Computed values

Within r2SCAN meta-GGA, a substitutional Cl impurity at the O site next to an interstitial H atom in baddeleyite (zirconia) (minimum-energy configuration at every charge state) (remark: the supercell may bias an open shell's anisotropy; not checked against measurements) is found to have a ∂E^f/∂ε_biax, (001) plane, tensile ε > 0, q = -1, E_F = VBM of -237 meV/% and a strain sensitivity of the charged-state formation energy at the VBM, q = -1, uniaxial tensile stress along [100], signed per unit tensile strain of -84 meV/%.